An O atom (bonded to 1 In and 2 Zn; 3.49 Å from the defect) at an O vacancy (charge 0; the missing O was bonded to 1 In and 2 Zn; nearest metals In at 2.0 Å, Zn at 2.2 Å, Zn at 2.6 Å, Ga at 3.1 Å and Ga at 3.3 Å) in low-density amorphous InGaZnO4 (4.75 g/cm³) was studied in HSE06 on r2SCAN geometries (remark: such values missed their lab check; a learned potential made the glass; includes a lasting rearrangement of the glass), where its ¹⁷O quadrupolar coupling constant C_Q equals 6.25 MHz.

The reaction O-[C3H9Si]* + HfCp2Me2 → O-Hf(C5H5)2Me* + [C3H9Si]Me (HfCp2Me2 = bis(cyclopentadienyl)dimethylhafnium) at a full inhibitor layer of (dimethylamino)trimethylsilane (bound by SiMe3(NMe2) + H* → SiC3H9* + C2H7N; 2.8 per nm²) on amorphous SiO2 with 4.1 OH per nm² (1.45 nm² cell) was studied in rev-vdW-DF2//r2SCAN+rVV10 (remark: not checked against measurements; one patch of a glass that a learned potential made; the slab has a lower form), where its reaction energy from the separated reactants to the adsorbed products equals 0.07 eV and its energy of the separated products relative to the separated reactants equals -0.62 eV.